GGA-PBEsol predicts that Pd substituting for Ta in L12 TaRh3 (Pm-3m) (1 in 8) has a substitutional energy of 3.35 eV.
r2SCAN+SOC predicts that a vanadium-for-Nb substitution in NbRh₂Pt (P4/mmm, No. 123) (1 out of 8) (remark: doubtful: it includes the strain energy of another functional's geometry) has a substitutional energy of 0.85 eV.
HSE06 hybrid DFT predicts that a Co-for-Ge substitution (Co_{Ge}) in MnGaGe (P4/nmm, No. 129) (1 out of 8) (remark: doubtful: it includes the strain energy of another functional's geometry) has a substitutional energy of -0.12 eV.
GGA-PBEsol gives an Au-for-Pt substitution (Au_{Pt}) in TiTaPtAl₃ (Amm2, No. 38) (1 out of 6) a substitutional energy of 0.83 eV.
HSE06 hybrid DFT gives Cr substituting for Cu in infinite-layer SrCuO2 (P4/mmm) (1 in 8) (remark: doubtful: it includes the strain energy of another functional's geometry) a substitutional energy of -5.58 eV.
HSE06 hybrid DFT predicts that an In-for-Au substitution (In_{Au}) in AuCuAl (Ama2, No. 40) (1 out of 12) (remark: doubtful) has a substitutional energy of 0.95 eV.
r2SCAN+D4 gives a Se-for-P substitution (Se_{P}) (site 5 of 5) in Ga₅Al₃P₅As₃ (Pm, No. 6) (1 out of 10) a substitutional energy of 0.52 eV.
HSE06 hybrid DFT gives a S-for-Sb substitution (S_{Sb}) in LiMnSb (P4/nmm, No. 129) (1 out of 8) (remark: doubtful: it includes the strain energy of another functional's geometry) a substitutional energy of -0.13 eV.
r2SCAN meta-GGA gives a Sn-for-Al substitution (Sn_{Al}) (site 2 of 2) in Al₂B₃As₃Sb₂ (C2, No. 5) (1 out of 10) a substitutional energy of 1.97 eV.
HSE06 hybrid DFT gives a Pb-for-In substitution (Pb_{In}) in In₂MnZr₂S₆ (C2/m, No. 12) (1 out of 6) (remark: not the ground state) a substitutional energy of 0.82 eV.
SevenNet-0 (machine-learned potential) gives a Ni-for-Pt substitution (Ni_{Pt}) (site 1 of 2) in D022 VPt₃ (I4/mmm, No. 139) (1 out of 24) a substitutional energy of 0.19 eV.
MACE-MPA-0 (machine-learned potential) gives a Hg-for-Cu substitution (Hg_{Cu}) (site 1 of 2) in Cu₂InAlS₃Se (P1, No. 1) (1 out of 8) a substitutional energy of 0.97 eV.
DFT-LDA gives a Ge-for-In substitution (Ge_{In}) in YScInN₃ (Pmmn, No. 59) (1 out of 8) (remark: doubtful: it includes the strain energy of another functional's geometry) a substitutional energy of 1.20 eV.
SevenNet-0 (machine-learned potential) predicts that an Al-for-Cd substitution (Al_{Cd}) in CdZn₃Se₂Te₂ (P3m1, No. 156) (1 out of 4) has a substitutional energy of -0.50 eV.
SevenNet-0+D3(BJ) (machine-learned potential) predicts that a S-for-Cl substitution (S_{Cl}) in potassium hexachloromanganate(II) (Im3̄m, No. 229) (1 out of 18) has a substitutional energy of 2.13 eV.
GGA-PBEsol gives a Nb-for-vanadium substitution (Nb_{V}) in Ti₄VN₄ (I4/m, No. 87) (1 out of 4) a substitutional energy of 0.14 eV.
r2SCAN meta-GGA predicts that a Cd-for-Zn substitution (Cd_{Zn}) in wurtzite-stannite CZTS (1 out of 4) has a substitutional energy of 0.41 eV.
GGA-PBEsol gives a Zr-for-W substitution (Zr_{W}) (next to 1 Ge and 9 Si) in W₃MoGeSi₇ (Imm2, No. 44) (1 out of 9) a substitutional energy of 0.15 eV.
GGA-PBEsol predicts that Ti substituting for Si in Ni3Si (Pm-3m) (1 in 8) has a substitutional energy of 0.27 eV.
rSCAN predicts that a Hf-for-La substitution (Hf_{La}) in LaPtAs (P6̄m2, No. 187) (1 out of 12) (remark: doubtful: it includes the strain energy of another functional's geometry) has a substitutional energy of 2.24 eV.
HSE06 hybrid DFT predicts that a Zn-for-Li substitution (Zn_{Li}) in KLi₂AcBi₂ (P3̄m1, No. 164) (1 out of 8) (remark: doubtful: it includes the strain energy of another functional's geometry) has a substitutional energy of 1.15 eV.
HSE06 hybrid DFT predicts that an Ag-for-Zn substitution (Ag_{Zn}) in CdZnTe₂ (P3m1, No. 156) (1 out of 9) has a substitutional energy of 1.60 eV.
r2SCAN meta-GGA gives a Mo-for-vanadium substitution (Mo_{V}) in Ag₃VTe₄ (Pmn2₁, No. 31) (1 out of 4) a substitutional energy of 1.08 eV.
r2SCAN+D3(BJ) predicts that a Ge-for-C substitution (Ge_{C}) in trigonal silver fulminate (AgNCO) (R3̄, No. 148) (1 out of 6) (remark: doubtful: it includes the strain energy of another functional's geometry) has a substitutional energy of 0.60 eV.